Simulation summary

* Co₃Ga [No. 221], ε_biax = -1% in the (001) plane: SevenNet-l3i5 (machine-learned potential) strain energy per atom 0.742 meV/atom, mean in-plane normal stress in the tension-positive convention -1.090 GPa
* V2OF5 [C2], -3.6% biaxial strain in the (001) plane: SevenNet-l3i5 (machine-learned potential) strain energy per atom 3.181 meV/atom, mean in-plane normal stress in the tension-positive convention -1.087 GPa
* Ruddlesden–Popper Sr₃Ti₂O₇ [No. 139], ε_biax = -3% in the (110) plane: rigid-ion Morse (force field) strain energy per atom 23.30 meV/atom, mean in-plane normal stress in the tension-positive convention -9.969 GPa
* bcc Fe [Im-3m], +1% biaxial strain in the (110) plane: EAM (force field) strain energy per atom 2.476 meV/atom, mean in-plane normal stress in the tension-positive convention 3.394 GPa
* GaAl₄As₅ [No. 119], uniaxial [110] strain of +2%, laterally clamped: PET-OMAD-S (machine-learned potential) strain energy per atom 2.836 meV/atom, longitudinal stress in uniaxial tension (+) or compression (−) 1.965 GPa
* D019 WCo₃ [No. 194], ε_biax = +2.4% in the (0001) plane: DFT-PBEsol (remark: doubtful) strain energy per atom 23.71 meV/atom
* Ni₈As₂P [No. 12], ε_biax = +0.8% in the (001) plane: MACE-MPA-0 (machine-learned potential) strain energy per atom 0.974 meV/atom, mean in-plane normal stress in the tension-positive convention 1.629 GPa
* CB4Cl6O [R3m], +3% shear strain between [11-20] and [0001]: r2SCAN+D3(BJ) strain energy per atom 0.232 meV/atom, shear stress component 0.115 GPa
* CsPtF₆ [No. 166], uniaxial strain ε = -1% along [11̄00]: PET-MAD-S 1.6 (machine-learned potential) strain energy per atom 0.175 meV/atom, longitudinal stress in uniaxial tension (+) or compression (−) -0.299 GPa
* SnSi2O6 [C222], +2.4% biaxial strain in the (001) plane, other dimensions held: DFT-r2SCAN strain energy per atom 11.03 meV/atom, mean in-plane normal stress in the tension-positive convention 4.848 GPa
* SnCdSSe [No. 10], ε_biax = -0.8% in the (001) plane: DFT-PBEsol strain energy per atom 0.777 meV/atom, mean in-plane normal stress in the tension-positive convention -0.610 GPa
* FeCo9Pt2 [P3m1], +3% biaxial strain in the (11-20) plane: EAM (force field) strain energy per atom 16.36 meV/atom, mean in-plane normal stress in the tension-positive convention 7.549 GPa
* NaGaCr₂O₈ [No. 12], ε_biax = +1.2% in the (100) plane: DFT-PBEsol strain energy per atom 0.997 meV/atom, mean in-plane normal stress in the tension-positive convention 1.263 GPa
* Cu₂ZnGa₂S₅ [No. 8], ε_biax = -1.2% in the (010) plane: SevenNet-l3i5 (machine-learned potential) strain energy per atom 2.233 meV/atom, mean in-plane normal stress in the tension-positive convention -1.557 GPa
* inverse perovskite Ti₃InN, uniaxial strain ε = -2.4% along [001]: WC strain energy per atom 1.376 meV/atom, longitudinal stress in uniaxial tension (+) or compression (−) -2.332 GPa
* In₃AlNAs₃ [No. 156], ε_biax = +2.4% in the (0001) plane: vdW-DF strain energy per atom 9.880 meV/atom, mean in-plane normal stress in the tension-positive convention 2.389 GPa